Calculated properties

1. Zr4Ag4Al3Ga (Imm2): DFT-HSE06 (remark: doubtful: the cell and its end members may not have kept one structure) alloy formation enthalpy from the P-6m2 parent compounds ZrAgAl and ZrAgGa -0.062 meV per atom
2. Pd2CuAl (I4/mmm, #139): GAM formation energy per atom -0.58 eV atom⁻¹
3. LaRuIrB2 (I-4m2, #119), with the lattice vectors of LaRuCoB2: vdW-DF density of states N(E) averaged over approximately EF ± 0.2 eV 0.444 states/eV per atom
4. BaSrCrTaO6 (F-43m, #216): DFT-HSE06 (remark: not the ground state) highest spin magnetic moment among all atomic sites 2.582 μB
5. Rb2PdCl4 (P4/mmm, #123), with the lattice vectors of K2PdCl4: DFT-HSE06 calculated direct band gap 3.195 eV
6. ZrIr2Ga (I4/mmm, #139), with the lattice vectors of TiIr2Ga: DFT (LDA) density of states N(E) averaged over approximately EF ± 0.2 eV 0.225 states/eV per atom, average Fermi velocity 8.726 10⁵ m/s
7. TiCu2Al (Fm-3m), -1.6% biaxial strain in the (001) plane: EAM (force field) strain energy per atom -1.511 meV per atom, average in-plane stress (tensile positive) 0.980 GPa
8. ZnS (P63mc, #186), ε = +1% along [1-100], all other strain components zero: DFT-PBEsol lowest zone-center optical phonon frequency (negative if imaginary) 17.57 cm-1
9. KAcPb2Se4 (I4/mmm, #139): DFT-PBEsol bulk elastic modulus 47 GPa
10. CsKAs2O4 (C2): SevenNet-0 (machine-learned potential) average volume per atom 21.2 Å³/atom
11. SrZnOTe (P63mc, #186), -0.75% isotropic strain within the (10-10) plane: HSE06+BSE refractive index n at 589 nm with electron-hole interaction 2.735
12. InGa3Al2P6 (P3m1): GFN1-xTB (tight binding) (remark: without LO-TO splitting) highest optical phonon frequency at Γ 392 cm-1
13. Fr2LuAgBr6 (Fm-3m, #225), uniaxial [110] strain of -1.5%: DFT-PBEsol low-frequency dielectric constant 10.4
14. ScInGaAl3P6 (P3, #143): DFT-PBEsol formation energy per atom -0.51 eV atom⁻¹
15. Fe2Co3Mn (P4mm, #99): r²SCAN+rVV10 magnetic moment 2.41 μB/atom
16. Cu4BP (P4/mmm, #123): HSEsol calculated bandgap 0.00 eV
17. Cr3Pd2 (Fmmm, #69): WC density of states N(E) averaged over approximately EF ± 0.4 eV 1.050 states/eV per atom
18. TiTaSb (I4/mmm, #139), shear strain of +1.8% between the [001] and [110] directions: r²SCAN+SOC calculated bandgap 0.00 eV
19. CGe3Si (Imm2, #44): DFT (LDA) density of states N(E) averaged over approximately EF ± 0.2 eV 0.044 states/eV per atom
20. LaYCu2Ge2 (P-3m1, #164): DFT-PBEsol C33 109.6 GPa, C44 60.69 GPa, ħω_p (directional average) 2.684 eV, Drude plasma frequency for light polarized in the basal plane 3.009 eV, Drude plasma energy ħω_p along the c axis 1.869 eV, orientationally averaged ρλ figure of merit 31.34 10⁻¹⁶ Ω m²
21. WMoIrAl (Pmmm, #47): HISS calculated bandgap 0.00 eV
22. Y4PNS2 (P2/m, #10): DFT-PBEsol calculated bandgap 0.00 eV
23. ordered Zr0.5Ti0.5Au4 (P4/m, #83): EAM (force field) bulk elastic modulus 137 GPa
24. BaSrSnS4 (Ama2, #40): DFT-r2SCAN (remark: doubtful) mh* (harmonic average over directions) 0.781 mₑ